Crystal & Symmetry & Case & Method & Result \\
\hline
BaSc$_4$O$_6$ & Cmcm & - & r²SCAN & polarised reflectance contrast ΔR at 633 nm 20 points; average interband ε$_2$ from 800 to 2500 nm 8.9; mean absorption cross section per unit volume of a small sphere in water at wavelengths from 700 to 1350 nm 30.0 μm² per μm³; mean absorption cross section per unit volume of a small sphere in water at wavelengths from 400 to 700 nm 16.7 μm² per μm³ \\
Hf$_2$N$_2$Cl & P$\bar{3}$m1 & - & r²SCAN & polarised reflectance contrast ΔR at 633 nm 29 points; average interband ε$_2$ from 800 to 2500 nm 14.8; mean absorption cross section per unit volume of a small sphere in water at wavelengths from 700 to 1350 nm 22.2 μm² per μm³; mean absorption cross section per unit volume of a small sphere in water at wavelengths from 400 to 700 nm 14.6 μm² per μm³ \\
NbWO$_2$Cl$_4$ & Cm & - & r²SCAN & polarised reflectance contrast ΔR at 633 nm 12 points \\
Y$_2$ZnO$_2$ & I4/mmm & - & r²SCAN & polarised reflectance contrast ΔR at 633 nm 40 points; average interband ε$_2$ from 800 to 2500 nm 4.3; mean absorption cross section per unit volume of a small sphere in water at wavelengths from 700 to 1350 nm 10.6 μm² per μm³; mean absorption cross section per unit volume of a small sphere in water at wavelengths from 400 to 700 nm 43.7 μm² per μm³ \\
Sr$_2$TaO$_4$ & I4/mmm & - & r²SCAN & polarised reflectance contrast ΔR at 633 nm 24 points; average interband ε$_2$ from 800 to 2500 nm 4.0; mean absorption cross section per unit volume of a small sphere in water at wavelengths from 700 to 1350 nm 30.0 μm² per μm³; mean absorption cross section per unit volume of a small sphere in water at wavelengths from 400 to 700 nm 8.0 μm² per μm³ \\
CuZnS$_2$ & R3m & - & r²SCAN & polarised reflectance contrast ΔR at 633 nm 10 points; average interband ε$_2$ from 800 to 2500 nm 3.3; mean absorption cross section per unit volume of a small sphere in water at wavelengths from 700 to 1350 nm 11.5 μm² per μm³; mean absorption cross section per unit volume of a small sphere in water at wavelengths from 400 to 700 nm 3.4 μm² per μm³ \\
Ho$_3$AsSeS & C2/m & - & r²SCAN+rVV10 & polarised reflectance contrast ΔR at 633 nm 6 points; CIELAB a* − b* 51 \\
Li16Cu5Al11 & P-4m2 & - & r²SCAN & polarised reflectance contrast ΔR at 633 nm 21 points; CIELAB a* − b* 45 \\
orthorhombic CaVO$_3$ & - & - & r²SCAN & polarised reflectance contrast ΔR at 633 nm 2 points; average interband ε$_2$ from 800 to 2500 nm 4.9; mean absorption cross section per unit volume of a small sphere in water at wavelengths from 700 to 1350 nm 18.9 μm² per μm³; mean absorption cross section per unit volume of a small sphere in water at wavelengths from 400 to 700 nm 1.6 μm² per μm³ \\
Sr$_3$SbO & Pm$\bar{3}$m & - & r²SCAN+rVV10 & polarised reflectance contrast ΔR at 633 nm 0 points; average interband ε$_2$ from 800 to 2500 nm 8.0; mean absorption cross section per unit volume of a small sphere in water at wavelengths from 700 to 1350 nm 27.3 μm² per μm³; mean absorption cross section per unit volume of a small sphere in water at wavelengths from 400 to 700 nm 8.0 μm² per μm³ \\
InSnO$_2$ & I4mm & - & r²SCAN & polarised reflectance contrast ΔR at 633 nm 1 points; CIELAB a* − b* 17 \\
NdSr$_{3}$Ge$_{4}$O$_{12}$ & Im$\bar{3}$m, No. 229 & - & r²SCAN+rVV10 & polarised reflectance contrast ΔR at 633 nm 0 points; average interband ε$_2$ from 800 to 2500 nm 0.0; mean absorption cross section per unit volume of a small sphere in water at wavelengths from 700 to 1350 nm 36.8 μm² per μm³; mean absorption cross section per unit volume of a small sphere in water at wavelengths from 400 to 700 nm 1.3 μm² per μm³ \\
In$_6$SnO$_7$(OH)$_7$ & P1 & wavelength: 633, thickness: 10 & r²SCAN & polarised reflectance contrast ΔR at 633 nm 2 points; mean absorption cross section per unit volume of a small sphere in water at wavelengths from 400 to 700 nm 0.8 μm² per μm³; mean absorption cross section per unit volume of a small sphere in water at wavelengths from 700 to 1350 nm 24.7 μm² per μm³; average interband ε$_2$ from 800 to 2500 nm 0.6 \\
Y$_2$Hg$_9$Ge$_4$F$_{24}$ & P$\bar{3}$ & - & r²SCAN+D4 & polarised reflectance contrast ΔR at 633 nm 20 points \\
Mo2C8O2NCl2F2 & Amm2 & - & r²SCAN & polarised reflectance contrast ΔR at 633 nm 78 points \\
Li$_{12}$Mg$_4$Pd$_5$Ge$_5$Te$_3$ & R3m & - & r²SCAN+rVV10 & polarised reflectance contrast ΔR at 633 nm 12 points; CIELAB a* − b* 42 \\
Ag2Br & Cmcm & - & r²SCAN & polarised reflectance contrast ΔR at 633 nm 35 points \\
ZnSc$_8$Hf$_4$Zr$_2$N$_{15}$ & I4/m & - & r²SCAN & polarised reflectance contrast ΔR at 633 nm 14 points; CIELAB a* − b* 58 \\
CdSc$_8$Hf$_3$Zr$_4$N$_{16}$ & R3m & - & r²SCAN & polarised reflectance contrast ΔR at 633 nm 3 points; CIELAB a* − b* 58 \\
Sr$_3$La$_2$Bi$_2$Sc$_2$O$_7$ & I4/mmm & - & r²SCAN & polarised reflectance contrast ΔR at 633 nm 5 points; average interband ε$_2$ from 800 to 2500 nm 0.2; mean absorption cross section per unit volume of a small sphere in water at wavelengths from 700 to 1350 nm 31.2 μm² per μm³; mean absorption cross section per unit volume of a small sphere in water at wavelengths from 400 to 700 nm 3.0 μm² per μm³ \\
CaBi$_3$O$_7$ & Pnma & - & r²SCAN & polarised reflectance contrast ΔR at 633 nm 10 points; CIELAB a* − b* 10 \\
Tm$_{26}$S$_{33}$ & Cm & wavelength: 633, thickness: 10 & r²SCAN & polarised reflectance contrast ΔR at 633 nm 27 points \\
Sc$_3$ON$_2$ & Immm & - & r²SCAN & polarised reflectance contrast ΔR at 633 nm 22 points; average interband ε$_2$ from 800 to 2500 nm 1.4; mean absorption cross section per unit volume of a small sphere in water at wavelengths from 700 to 1350 nm 33.1 μm² per μm³; mean absorption cross section per unit volume of a small sphere in water at wavelengths from 400 to 700 nm 16.5 μm² per μm³ \\
La$_2$BiO$_2$ & I4/mmm & wavelength: 633, thickness: 10 & GGA-PBEsol & polarised reflectance contrast ΔR at 633 nm 28 points; CIELAB a* − b* 15 \\